DFT results

Y2Fe (I4/mmm) was studied in r²SCAN+rVV10, where its per-atom electron population of the occupied Y(4d) states equals 2.2, its EF-referenced center of mass of the occupied Y 4d partial DOS equals -1.33 eV, its per-atom electron population of the occupied Fe(3d) states equals 6.7 and its EF-referenced center of mass of the occupied Fe 3d partial DOS equals -2.26 eV.
Rb3Tl2O4 (C2/c) was studied in DFT-r2SCAN, where its per-atom electron population of the occupied O(2p) states equals 5.0 and its EF-referenced center of mass of the occupied O 2p partial DOS equals -3.13 eV.
Within DFT-r2SCAN, MnRuPt6 (C2/m) is found to have a per-atom electron population of the occupied Mn(3d) states of 5.5, an EF-referenced center of mass of the occupied Mn 3d partial DOS of -2.94 eV, a per-atom electron population of the occupied Ru(4d) states of 7.1, an EF-referenced center of mass of the occupied Ru 4d partial DOS of -3.02 eV, a per-atom electron population of the occupied Pt(5d) states of 9.0 and an EF-referenced center of mass of the occupied Pt 5d partial DOS of -3.54 eV.
Cd2P3I (C2/c) was studied in DFT-r2SCAN, where its per-atom electron population of the occupied Cd(4d) states equals 10, its barycentre of the filled part of the Cd 4d band referenced to the valence band edge Ev equals -8.57 eV, its per-atom electron population of the occupied P(3p) states equals 3.8, its per-atom electron population of the occupied I(5p) states equals 5.6 and its barycentre of the filled part of the I 5p band referenced to the valence band edge Ev equals -2.59 eV.
Within DFT-r2SCAN, La2Rh4AuGe3 (P-4m2) is found to have a per-atom electron population of the occupied La(5d) states of 2.0, an EF-referenced center of mass of the occupied La 5d partial DOS of -2.78 eV, a per-atom electron population of the occupied La(4f) states of 0.2, an EF-referenced center of mass of the occupied La 4f partial DOS of -1.90 eV, a per-atom electron population of the occupied Rh(4d) states of 8.4 and an EF-referenced center of mass of the occupied Rh 4d partial DOS of -2.61 eV.
LaScCo4B4 (P4/mmm) was studied in DFT-r2SCAN, where its per-atom electron population of the occupied Co(3d) states equals 7.8, its EF-referenced center of mass of the occupied Co 3d partial DOS equals -2.26 eV, its per-atom electron population of the occupied B(2p) states equals 2.6 and its EF-referenced center of mass of the occupied B 2p partial DOS equals -3.51 eV.
cubic inverse Heusler Mn2RhGa was studied in DFT-r2SCAN, where its per-atom electron population of the occupied Mn(3d) states equals 5.6, its EF-referenced center of mass of the occupied Mn 3d partial DOS equals -3.26 eV, its per-atom electron population of the occupied Rh(4d) states equals 8.5, its EF-referenced center of mass of the occupied Rh 4d partial DOS equals -2.88 eV, its per-atom electron population of the occupied Ga(4s) states equals 1.3 and its EF-referenced center of mass of the occupied Ga 4s partial DOS equals -7.46 eV.
Y4Sc2C3S3 (C2/c) was studied in DFT-r2SCAN, where its per-atom electron population of the occupied Y(4d) states equals 1.9, its per-atom electron population of the occupied Sc(3d) states equals 1.6, its barycentre of the filled part of the Sc 3d band referenced to the valence band edge Ev equals -2.08 eV, its per-atom electron population of the occupied C(2p) states equals 3.5, its barycentre of the filled part of the C 2p band referenced to the valence band edge Ev equals -1.16 eV and its per-atom electron population of the occupied S(3p) states equals 4.8.
CsRbCeF6 (P-31c) was studied in DFT-r2SCAN, where its per-atom electron population of the occupied Ce(4f) states equals 0.8, its barycentre of the filled part of the Ce 4f band referenced to the valence band edge Ev equals -0.64 eV, its per-atom electron population of the occupied F(2p) states equals 5.5 and its barycentre of the filled part of the F 2p band referenced to the valence band edge Ev equals -0.79 eV.
Within DFT-r2SCAN, ZrTa5C6 (C2/m) is found to have a per-atom electron population of the occupied Zr(4d) states of 2.9, a per-atom electron population of the occupied Ta(5d) states of 3.7, a per-atom electron population of the occupied C(2p) states of 3.4 and an EF-referenced center of mass of the occupied C 2p partial DOS of -4.70 eV.
Within r²SCAN+rVV10, C12H10Br2N2Zn (P-1) is found to have a per-atom electron population of the occupied C(2p) states of 2.8, a barycentre of the filled part of the C 2p band referenced to the valence band edge Ev of -4.77 eV, a per-atom electron population of the occupied Br(4p) states of 5.7 and a barycentre of the filled part of the Br 4p band referenced to the valence band edge Ev of -0.69 eV.
Y2ScHfAs4 (P2/m) was studied in DFT-r2SCAN, where its per-atom electron population of the occupied Y(4d) states equals 2.1, its per-atom electron population of the occupied Sc(3d) states equals 1.8, its EF-referenced center of mass of the occupied Sc 3d partial DOS equals -2.95 eV, its per-atom electron population of the occupied Hf(5d) states equals 2.8, its per-atom electron population of the occupied As(4s) states equals 1.5 and its EF-referenced center of mass of the occupied As 4s partial DOS equals -11.35 eV.
C7H19Cl2IrOP2 (Pc) was studied in r²SCAN+rVV10, where its per-atom electron population of the occupied P(3p) states equals 2.4, its barycentre of the filled part of the P 3p band referenced to the valence band edge Ev equals -3.47 eV, its per-atom electron population of the occupied O(2p) states equals 4.4, its barycentre of the filled part of the O 2p band referenced to the valence band edge Ev equals -5.73 eV, its per-atom electron population of the occupied Cl(3p) states equals 5.6 and its barycentre of the filled part of the Cl 3p band referenced to the valence band edge Ev equals -1.25 eV.
Within r²SCAN+rVV10, C18H14N2O6 (P-1) is found to have a per-atom electron population of the occupied C(2p) states of 2.7, a barycentre of the filled part of the C 2p band referenced to the valence band edge Ev of -5.57 eV, a per-atom electron population of the occupied H(1s) states of 0.7, a barycentre of the filled part of the H 1s band referenced to the valence band edge Ev of -6.02 eV, a per-atom electron population of the occupied O(2p) states of 4.3 and a barycentre of the filled part of the O 2p band referenced to the valence band edge Ev of -4.59 eV.
BaLa2Cu6 (P6/mmm) was studied in DFT-r2SCAN, where its per-atom electron population of the occupied Cu(3d) states equals 9.8 and its EF-referenced center of mass of the occupied Cu 3d partial DOS equals -3.11 eV.
bixbyite nickel(III) oxide was studied in r²SCAN+U, where its per-atom electron population of the occupied Ni(3d) states equals 8.0, its EF-referenced center of mass of the occupied Ni 3d partial DOS equals -3.74 eV, its per-atom electron population of the occupied O(2p) states equals 5.0 and its EF-referenced center of mass of the occupied O 2p partial DOS equals -3.97 eV.
Within r²SCAN+U, Li2CrV(P2O7)2 (P1) is found to have a per-atom electron population of the occupied Cr(3d) states of 4.0, a barycentre of the filled part of the Cr 3d band referenced to the valence band edge Ev of -3.00 eV, a per-atom electron population of the occupied V(3d) states of 3.0, a barycentre of the filled part of the V 3d band referenced to the valence band edge Ev of -2.16 eV, a per-atom electron population of the occupied P(3p) states of 1.1 and a barycentre of the filled part of the P 3p band referenced to the valence band edge Ev of -6.86 eV.
CuZn2Ga (P4/mmm) was studied in DFT-r2SCAN, where its per-atom electron population of the occupied Ga(4p) states equals 3.0 and its EF-referenced center of mass of the occupied Ga 4p partial DOS equals -4.29 eV.
Within DFT-r2SCAN, Sc4AuGeC (Cmcm) is found to have a per-atom electron population of the occupied Ge(4p) states of 3.5, an EF-referenced center of mass of the occupied Ge 4p partial DOS of -1.87 eV, a per-atom electron population of the occupied C(2p) states of 3.5 and an EF-referenced center of mass of the occupied C 2p partial DOS of -2.38 eV.
Within r²SCAN+rVV10, SrAg2MgCl6 (R3) is found to have a per-atom electron population of the occupied Ag(4d) states of 9.9, a barycentre of the filled part of the Ag 4d band referenced to the valence band edge Ev of -1.71 eV, a per-atom electron population of the occupied Cl(3p) states of 5.7 and a barycentre of the filled part of the Cl 3p band referenced to the valence band edge Ev of -2.77 eV.
Within r²SCAN+rVV10, Cs2RbAgCl5 (Cmc2_1) is found to have a per-atom electron population of the occupied Cs(5p) states of 6.0, an EF-referenced center of mass of the occupied Cs 5p partial DOS of -6.90 eV, a per-atom electron population of the occupied Rb(4p) states of 6.0, an EF-referenced center of mass of the occupied Rb 4p partial DOS of -9.57 eV, a per-atom electron population of the occupied Ag(4d) states of 9.5 and an EF-referenced center of mass of the occupied Ag 4d partial DOS of -3.32 eV.
Within r²SCAN+U, kroehnkite Na2Cu(SO4)2·2H2O is found to have a per-atom electron population of the occupied O(2p) states of 5.0 and a barycentre of the filled part of the O 2p band referenced to the valence band edge Ev of -3.16 eV.
Ba2AuInTe5 (Cmc2_1) was studied in r²SCAN+rVV10, where its per-atom electron population of the occupied In(5p) states equals 1.8, its per-atom electron population of the occupied Te(5s) states equals 1.8, its EF-referenced center of mass of the occupied Te 5s partial DOS equals -11.43 eV, its per-atom electron population of the occupied Te(5p) states equals 4.7 and its EF-referenced center of mass of the occupied Te 5p partial DOS equals -2.89 eV.
Within DFT-r2SCAN, Hf2Ti4Sn3N3 (C2/c) is found to have a per-atom electron population of the occupied Hf(5d) states of 2.8, an EF-referenced center of mass of the occupied Hf 5d partial DOS of -3.59 eV, a per-atom electron population of the occupied Ti(3d) states of 2.8, an EF-referenced center of mass of the occupied Ti 3d partial DOS of -2.53 eV, a per-atom electron population of the occupied Sn(5s) states of 1.4 and an EF-referenced center of mass of the occupied Sn 5s partial DOS of -8.13 eV.